orthorhombic Nb2WReSe8 in Pmm2, Re-site Ta (Ta_Re), on 1 of 4 sublattice sites by r²SCAN+D3(BJ) -> a-axis lattice constant 3.388 Å, b-axis length 12.86 Å, c lattice constant 5.841 Å, average distance from the impurity site to the 6 nearest atoms 2.585 Å, ΔV_atom/V_atom 0.475 %
MgSc2Hf in P4/mmm by r²SCAN -> a-axis lattice constant 3.246 Å, c lattice constant 8.888 Å, D_calc 5.189 g/cm3, average distance from each atom to its closest neighbor 3.174 Å, shortest nearest-neighbor distance 3.154 Å
monoclinic NaZr2TiF11 in C2/m, F-site S (S_F) (site 1 of 5), on 1 of 22 sublattice sites by r²SCAN -> a-axis lattice constant 9.308 Å, b-axis length 6.642 Å, c lattice constant 7.937 Å, average distance from the impurity site to the 2 nearest atoms 2.491 Å, ΔV_atom/V_atom -2.117 %
trigonal Ba3ScRu2O9 in P-3m1, Ba-site Ca (Ca_Ba) (site 1 of 2), on 1 of 6 sublattice sites by GGA-PBEsol -> a-axis lattice constant 5.649 Å, c lattice constant 6.910 Å, average distance from the impurity site to the 12 nearest atoms 2.789 Å, ΔV_atom/V_atom -1.350 %
Cu2SiS3 in Fdd2 by HSE06 -> a-axis lattice constant 7.444 Å, b-axis length 22.46 Å, c lattice constant 10.25 Å
wurtzite-stannite Cu2CdSiSe4 by r²SCAN -> a-axis lattice constant 8.016 Å, b-axis length 6.810 Å, c lattice constant 6.569 Å
hexagonal In2TeSe in P-6m2 by r²SCAN+D3(BJ) -> a-axis lattice constant 4.174 Å, c lattice constant 17.32 Å
CoAsS in Pmn21 by GGA-PBEsol -> a-axis lattice constant 3.440 Å, b-axis length 4.529 Å, c lattice constant 5.492 Å
Nb4W3Mo4, (110) film, about 9 Å thick (on the ordered crystal's own axes) by GGA-PBEsol -> a-axis lattice constant 2.759 Å, b-axis length 14.49 Å, average distance from each atom to its closest neighbor 2.656 Å, thickness between the outermost atoms 8.130 Å
La14InSn in P4/mmm by r²SCAN -> a-axis lattice constant 7.228 Å, c lattice constant 10.59 Å
K2PdSe2 in Immm by HSE06 -> a-axis lattice constant 3.767 Å, b-axis length 7.455 Å, c lattice constant 9.763 Å
Pd2InSb in P-6m2, Ga substituting for Sb, 1 in 8 by r²SCAN -> a-axis lattice constant 4.078 Å, c lattice constant 5.561 Å, average distance from the impurity site to the 6 nearest atoms 2.664 Å, ΔV_atom/V_atom -1.004 %
Mg2RhAu in Fm-3m by r²SCAN -> a-axis lattice constant 6.324 Å, D_calc 9.153 g/cm3, average distance from each atom to its closest neighbor 2.738 Å, shortest nearest-neighbor distance 2.738 Å
triclinic Eu2CoS2Te2O14 in P-1, O-site Cl (Cl_O) (site 7 of 7), on 1 of 28 sublattice sites by GGA-PBEsol -> a-axis lattice constant 5.370 Å, b-axis length 7.944 Å, c lattice constant 8.349 Å, average nearest-neighbor distance at the doped site 2.069 Å, ΔV_atom/V_atom 6.436 %
triclinic BiNbO4, Bi-site Mo (Mo_Bi) (6-fold site), on 1 of 4 sublattice sites by HSE06 -> a-axis lattice constant 5.444 Å, b-axis length 7.551 Å, c lattice constant 7.819 Å, average distance from the impurity site to the 6 nearest atoms 2.145 Å, ΔV_atom/V_atom -4.815 %
orthorhombic Sc6Cu5Zn in Cmmm by r²SCAN -> a-axis lattice constant 4.589 Å, b-axis length 13.78 Å, c lattice constant 6.529 Å